{"compound": "lead tin telluride (PbSnTe2)", "space_group": "R-3m, #166", "system": "neutral tin antisite on the lead site (Sn_Pb), 28 atoms per supercell", "method": "DFT (PBEsol)", "calculated gap between the highest occupied and lowest unoccupied levels [eV]": 0.177}
{"compound": "Al2NP", "space_group": "Cm, #8", "system": "germanium-for-phosphorus substitution (Ge_P), ε_biaxial = -2.25%, strain plane (10-10) in the ordered-cell basis, doping level 1/8", "method": "hybrid DFT (HSE06)", "remark": "doubtful: the moment doesn't fit the electron count, so bands are partly filled on this k-mesh", "calculated gap between the highest occupied and lowest unoccupied levels [eV]": 0.000, "total magnetization of the cell [μB]": 0.731, "max. atomic spin moment ms [μB]": 0.204}
{"compound": "Cd2PI", "space_group": "R3m, #160", "system": "silicon-for-phosphorus substitution (Si_P), 1/7 substitution", "method": "DFT (LDA)", "calculated gap between the highest occupied and lowest unoccupied levels [eV]": 0.000}
{"compound": "TiMoSeTe3", "space_group": "P3m1, #156", "system": "neutral molybdenum antisite on the titanium site (Mo_Ti), 24 atoms per supercell", "method": "r²SCANh", "remark": "doubtful: the moment doesn't fit the electron count, so bands are partly filled on this k-mesh", "calculated gap between the highest occupied and lowest unoccupied levels [eV]": 0.000, "total magnetization of the cell [μB]": 2.5, "max. atomic spin moment ms [μB]": 1.566}
{"compound": "titanium sulfide (TiS3)", "space_group": "P21/m, #11", "system": "phosphorus-for-sulfur substitution (P_S) (site 2 of 3), 1/24 substitution", "method": "rev-vdW-DF2", "calculated gap between the highest occupied and lowest unoccupied levels [eV]": 0.000}
{"compound": "InAlAsBi", "space_group": "P3m1", "method": "DFT (LDA)", "calculated gap between the highest occupied and lowest unoccupied levels [eV]": 0.000}
{"compound": "titanium nickel aluminum phosphide (Ti2Ni2AlP)", "space_group": "R3m, #160", "system": "neutral titanium vacancy (V_Ti) (4-fold site), 24 atoms per supercell", "method": "DFT (r2SCAN)", "calculated gap between the highest occupied and lowest unoccupied levels [eV]": 0.015}
{"compound": "tin carbide (SnC)", "space_group": "P63mc, #186", "system": "neutral tin vacancy (V_Sn) (site 1 of 2), 32-atom supercell at +0.8% (0001) epitaxial strain", "method": "DFT (PBEsol)", "calculated gap between the highest occupied and lowest unoccupied levels [eV]": 0.000, "calculated max. energy gap near EF [eV]": 0.225}
{"compound": "lead tin selenide (PbSnSe2)", "space_group": "R-3m, #166", "system": "neutral lithium interstitial defect (Li_i), 28 atoms per supercell", "method": "r²SCAN+rVV10", "calculated gap between the highest occupied and lowest unoccupied levels [eV]": 0.000}
{"compound": "ordered Sn0.0625Ge0.5625Si0.375", "space_group": "P3m1, #156", "system": "neutral germanium vacancy (V_Ge) (site 8 of 9), 48 atoms per supercell", "method": "DFT (PBE)", "calculated gap between the highest occupied and lowest unoccupied levels [eV]": 0.000}
{"compound": "Cs2Te5", "space_group": "Cmcm", "system": "Ba substituting for Cs (site 2 of 2), 12.5% Ba", "method": "DFT (PBE)", "calculated gap between the highest occupied and lowest unoccupied levels [eV]": 0.000}
{"compound": "Na9Sb2P", "space_group": "C2/m", "system": "Ge substituting for Sb, 1 in 4", "method": "DFT (PBE)", "remark": "doubtful: the moment doesn't fit the electron count, so bands are partly filled on this k-mesh", "calculated gap between the highest occupied and lowest unoccupied levels [eV]": 0.000}
{"compound": "MgGeN2", "space_group": "P3m1, #156", "system": "antimony-for-germanium substitution (Sb_Ge), ε_biaxial = -0.5%, strain plane (0001) in the ordered-cell basis, doping level 1/9", "method": "DFT (PBE)", "calculated gap between the highest occupied and lowest unoccupied levels [eV]": 0.000}
{"compound": "ordered InSb0.75P0.25", "space_group": "P-43m, #215", "system": "neutral indium antisite on the antimony site (In_Sb), 32 atoms per supercell", "method": "DFT (PBEsol)", "calculated gap between the highest occupied and lowest unoccupied levels [eV]": 0.000}
{"compound": "t-Te", "method": "hybrid DFT (HSE06)", "calculated gap between the highest occupied and lowest unoccupied levels [eV]": 0.079}
{"compound": "ordered Ge0.0625Si0.9375", "space_group": "Cm, #8", "system": "neutral silicon vacancy (V_Si) (site 14 of 15), 48 atoms per supercell", "method": "DFT (r2SCAN)", "remark": "doubtful: the moment doesn't fit the electron count, so bands are partly filled on this k-mesh", "calculated gap between the highest occupied and lowest unoccupied levels [eV]": 0.000}